Computed values

SnSi₂S₆ (space group C2/c) (T = 600 K) was studied in r2SCAN meta-GGA, where its lattice thermal conductivity within one 100 nm grain (a) equals 1.1 W/(m K), its lattice thermal conductivity within one 100 nm grain (b) equals 1.0 W/(m K) and its lattice thermal conductivity within one 100 nm grain (c) equals 1.0 W/(m K).

Zn₃P₂S₈ (space group P4̄n2) was studied in r2SCAN meta-GGA, where its elastic constant (C11) equals 61.2 GPa, its elastic constant (C12) equals 20.4 GPa, its elastic constant (C13) equals 36.5 GPa, its elastic constant (C33) equals 61.3 GPa, its elastic constant (C44) equals 35.2 GPa and its elastic constant (C66) equals 23.5 GPa.